Computed values

When AlFI2(ads) → AlI2(ads) + F(ads) on CoAl(110) with mixed Al/Co termination is calculated with r2SCAN+rVV10//rev-vdW-DF2 (remark: the same calculation in rev-vdW-DF2 missed its lab check; the energy of spin polarization is rev-vdW-DF2's; the barrier may be too low, as DFT didn't follow the whole path; the slab's lower magnetic state isn't used), the apparent activation energy relative to the gas-phase reactant is -1.85 eV.

We ran optB88-vdW//rev-vdW-DF2 on NH3(a) → NH2(a) + H(a) on the Ir(111) surface with a preadsorbed fluorine density of 13.6 atoms/nm² (1.03 nm² of surface per periodic cell) (remark: the same calculation in rev-vdW-DF2 missed its lab check on clean surfaces' barriers; any barrier to entering the layer is left out) and found that its apparent activation energy relative to the gas-phase reactant is -0.79 eV.

We ran optB88-vdW//rev-vdW-DF2 on the fragmentation of adsorbed Si3H8 into adsorbed SiH3SiH2SiH2 and one hydrogen adatom on the Si-terminated (111) face of C54 TiSi2 precovered with chlorine at an areal density of 10.3 atoms/nm² (1.36 nm² of surface per periodic cell) (remark: the same calculation in rev-vdW-DF2 missed its lab check on clean surfaces' barriers; the layer has a lower arrangement that the search missed; the surface itself rearranges; counts from the reactant's rearranged layer; the top may be too high, as its layer is in a higher form than the reactant's; may include a further rebuilding of the surface) and found that its apparent activation energy relative to the gas-phase reactant is 1.68 eV.

When the reaction SiCl3F* → SiCl2F* + Cl* on Si-terminated tetragonal MoSi2(112) is calculated with RPBE//rev-vdW-DF2, the apparent activation energy relative to the gas-phase reactant is 0.97 eV.

When the reaction CH3F* → CH3* + F* on Rh(111) is calculated with RPBE//rev-vdW-DF2 (remark: only an estimate, as no saddle converged), the apparent activation energy relative to the gas-phase reactant is 1.49 eV.

We ran r2SCAN+rVV10//rev-vdW-DF2 on splitting of chemisorbed HBr into bromine and hydrogen adatoms on Mo(110) pre-covered by bromine at 6.2 atoms/nm² (1.12 nm² of surface per periodic cell) (remark: the same calculation in rev-vdW-DF2 missed its lab check on clean surfaces' barriers; any barrier to entering the layer is left out; the saddle is mainly another motion than the bond's breaking) and found that its apparent activation energy relative to the gas-phase reactant is -0.45 eV.

When the transfer of one CH3CH(CH2)CH3 ligand from adsorbed Al(CH3CH(CH2)CH3)2I to the Al/Sc-terminated Al3Sc(111) surface to leave adsorbed Al(CH3CH(CH2)CH3)I is calculated with r2SCAN+rVV10//rev-vdW-DF2 (remark: the same calculation in rev-vdW-DF2 missed its lab check), the apparent activation energy relative to the gas-phase reactant is -1.39 eV.

When the reaction Ru(PhEt)(chd)* → Ru(chd)* + PhEt* on Ru(0001) precovered with 7.5 NH per nm² (1.59 nm² cell, PhEt: ethylbenzene, chd: 1,3-cyclohexadiene) is calculated with RPBE//rev-vdW-DF2 (remark: DFT didn't follow the whole path), the apparent activation energy relative to the gas-phase reactant is 2.57 eV.

When the splitting of surface-bound SiO into adsorbed oxygen and silicon atoms on Al/Ir-terminated IrAl(110) is calculated with r2SCAN+rVV10//rev-vdW-DF2 (remark: the same calculation in rev-vdW-DF2 missed its lab check; only an estimate, as no saddle converged), the apparent activation energy relative to the gas-phase reactant is -2.70 eV.

We ran optB88-vdW//rev-vdW-DF2 on the loss of one Cl atom from adsorbed SiH2Cl2 to the Ni(111) surface, leaving SiH2Cl* and Cl* (remark: the same calculation in rev-vdW-DF2 missed its lab check; it probably has a faster way to split; only an estimate, as no saddle converged; a reactant or product has no intact minimum) and found that its apparent activation energy relative to the gas-phase reactant is -0.38 eV.

We ran r2SCAN+rVV10//rev-vdW-DF2 on the conversion of the SiI3OC(CH3)(CHC(CH3)(O)) adsorbate to acetylacetonate and SiI3 adspecies at the Ru/Si-terminated (110) surface of the CsCl-type phase of RuSi (acac: acetylacetonate) (remark: the same calculation in rev-vdW-DF2 missed its lab check; it probably has a faster way to split; only an estimate, as no saddle converged) and found that its apparent activation energy relative to the gas-phase reactant is -1.12 eV.

When the reaction Cu(acac)2* → Cu(acac)* + acac* on Cu(111) (acac: acetylacetonate) is calculated with RPBE//rev-vdW-DF2 (remark: the top lies below the separated reactants or products), the apparent activation energy relative to the gas-phase reactant is 0.75 eV.